Simulation summary

DFT (PBEsol) predicts that the band of the Si-O stretch of O bonded to Mo and Si (mixed with the rock of CH3 bonded to N; one mode per cell) at the reacting site after the step O-H* + Mo(NtBu)2(NMe2)2 → O-Mo(NtBu)2(NMe2)* + HNMe2 on (101) surface of α-cristobalite SiO<sub>2</sub> with 4.9 Q³ silanols/nm² (cell area 1.6 nm²) (remark: the product may have lower forms) has a mean length of the stretching bonds of 1.607 Å. r2SCAN+rVV10 predicts that the band of the symmetric C-H stretch of CH3 bonded to Si (one mode per cell) at the reacting site after the step SiH3CH3(g) → SiH2CH3* + H* (at two bonded surface atoms (bare Ge and bare Ge)) on Si(110) with adsorbed H covering the rest of the surface (cell area 1.3 nm²) (remark: the product may have lower forms) has a mean length of the stretching bonds of 1.094 Å and a Cartesian force constant between the bond's two atoms (along the bond) of 30.3 eV/Å². DFT (PBEsol) gives the band of the antisymmetric N-H stretch of hydrogen-bonded NH2 bonded to Si (4 modes per cell) at the reacting site before the step N-H* + Hf(NMe2)4 → N-Hf(NMe2)3* + HNMe2 on β-Si<sub>3</sub>N<sub>4</sub>(10-10) with surface densities of 4.5 nm⁻² for NH<sub>2</sub> and 4.5 nm⁻² for NH (cell area 1.3 nm²) a mean length of the stretching bonds of 1.027 Å. r2SCAN+rVV10 gives the band of the antisymmetric C-H stretch of CH3 bonded to Si (the lower in wavenumber of 2 such; 4 modes per cell) at the reacting site after the step SiMe3(NMe2) → SiMe3* + NMe2* on clean Al(111) (cell area 1.1 nm²) (remark: the product may have lower forms) a mean length of the stretching bonds of 1.095 Å and a Cartesian force constant between the bond's two atoms (along the bond) of 29.7 eV/Å². r2SCAN+rVV10 gives the band of the O-H stretch of OH bonded to two Hf (one mode per cell) at the reacting site before the step O-H* + O-MoO2Cl* → (O)2MoO2* + HCl (earlier: MoO2Cl2 binds at O-H and loses Cl as HCl) on hydroxylated (001) surface of monoclinic HfO<sub>2</sub> with 7.6 bridging OH groups per nm² (cell area 1.1 nm²) a mean length of the stretching bonds of 0.960 Å and a Cartesian force constant between the bond's two atoms (along the bond) of 50.6 eV/Å². rev-vdW-DF2 gives the band of the O-H stretch of hydrogen-bonded OH bonded to two Al (one mode per cell) at the reacting site after the step O-H* + HfCl4 → O-HfCl3* + HCl on hydroxyl-terminated α-Al<sub>2</sub>O<sub>3</sub>(0001) (15.3 μ-OH/nm²) (cell area 1.4 nm²) (remark: the product may have lower forms) a mean length of the stretching bonds of 0.976 Å. rev-vdW-DF2 predicts that the band of the antisymmetric Hf-N stretch of N bonded to two C and Hf (mixed with the N-C stretch of CH2 bonded to C and N; rock of CH3 bonded to N; one mode per cell) at the reacting site after the step O-H* + Hf(NEtMe)4 → O-Hf(NEtMe)3* + HNEtMe on 2×1-reconstructed (100) face of germanium with each row consisting of identically oriented OH–Ge–Ge–H dimers (cell area 1.3 nm²) (remark: the product may have lower forms) has a mean length of the stretching bonds of 2.062 Å. r2SCAN+rVV10 predicts that the band of the antisymmetric Al-N stretch of N bonded to three Al and Si (mixed with the Si-C stretch of CH3 bonded to Al and Si; the lower in wavenumber of 2 such; one mode per cell) at the reacting site after the step SiMe3(NMe2) → SiMe3* + NMe2* on bare AlN(10-10) (0.9 nm² cell) (remark: the product may have lower forms) has a mean length of the stretching bonds of 1.952 Å, a Cartesian force constant between the bond's two atoms (along the bond) of 5.4 eV/Å² and a share of the named motion in the band of 43 %. rev-vdW-DF2 predicts that the band of the symmetric C-H stretch of CH2 bonded to O and Ru (one mode per cell) at the reacting site after the step OMe* → H2C=O* + H* (earlier: OMe is adsorbed alone) on clean Ru(0001) (cell area 1.0 nm²) (remark: the product may have lower forms) has a mean length of the stretching bonds of 1.105 Å. rev-vdW-DF2 gives the band of the C-H stretch of CH3 bonded to N (the 3rd highest in wavenumber of 3 such; 6 modes per cell) at the reacting site after the step O-H* + Hf(NMe2)4 → O-Hf(NMe2)3* + HNMe2 on hydroxylated MgO(111) with 13.1 bridging OH groups per nm² (cell area 0.9 nm²) (remark: the product may have lower forms) a mean length of the stretching bonds of 1.118 Å. r2SCAN+rVV10 gives the band of the symmetric Mo-C stretch of C bonded to three Mo, O and Ru (mixed with the skeletal bend at C bonded to three Mo, O and Ru; symmetric Ru-C stretch of C bonded to three Mo, O and Ru; the higher in wavenumber of 2 such; one mode per cell) at the reacting site after the step Ru(dmbd)(CO)3 → Ru(dmbd)(CO)2* + CO* (dmbd = 2,3-dimethylbutadiene) on bare Mo(110) (1.1 nm² cell) (remark: the product may have lower forms) a mean length of the stretching bonds of 2.206 Å, a Cartesian force constant between the bond's two atoms (along the bond) of 6.2 eV/Å² and a share of the named motion in the band of 36 %. DFT (PBEsol) gives the band of the W-O stretch of O bonded to Mo and W (mixed with the Mo-O stretch of O bonded to Mo and W; one mode per cell) at the reacting site before the step MoO2Cl* → MoO2* + Cl* (earlier: MoO2Cl2 dissociates at its bond to Cl) on clean W(110) (cell area 1.1 nm²) (remark: other bonds also changed, which the equation doesn't show) a mean length of the stretching bonds of 1.944 Å. r2SCAN+rVV10 gives the band of the symmetric La-O stretch of OH bonded to Hf and two La (mixed with the antisymmetric La-O stretch of O bonded to Hf and three La; skeletal bend at Hf bonded to two Cl and four O; one mode per cell) at the reacting site after the step O-HfCl3* + H2O → O-HfCl2(OH)* + HCl (earlier: HfCl4 binds at O-H and loses Cl as HCl) on hydroxylated h-La<sub>2</sub>O<sub>3</sub>(0001) (10.0 OH nm⁻²) (cell area 1.2 nm²) (remark: one of several forms of this termination; the product may have lower forms) a mean length of the stretching bonds of 2.526 Å and a Cartesian force constant between the bond's two atoms (along the bond) of 2.6 eV/Å². DFT (PBEsol) predicts that the band of the Si-O stretch of O bonded to Si and two Zr (mixed with the skeletal bend at Si bonded to three C and O; one mode per cell) at the reacting site after the step O-H* + SiMe3(NMe2) → O-SiMe3* + HNMe2 on hydroxylated (001) surface of monoclinic ZrO<sub>2</sub> with 7.5 bridging OH groups per nm² (cell area 1.1 nm²) (remark: the product may have lower forms) has a mean length of the stretching bonds of 1.680 Å. DFT (PBEsol) gives the band of the Ga-O stretch of OH bonded to Ga (the lower in wavenumber of 2 such; one mode per cell) at the reacting site before the step O-H* + TiCl4 → O-TiCl3* + HCl on a-InGaZnO<sub>4</sub> with 6.9 surface OH sites per nm² (cell area 1.2 nm²) (remark: one small patch, and a learned potential made the glass) a mean length of the stretching bonds of 1.829 Å.